Calculated properties

Calculations on a-As17Te28Se55 with DFT (r2SCAN) yield a static dielectric constant of 15.220.
With DFT (r2SCAN), we obtain for amorphous Ca0.8Si0.2O1.2 on monolayer WSe2 (remark: a learned potential made the glass; this method failed its lab check) an insulator density of 2.894 g/cm³ and an insulator's optical permittivity of 2.987.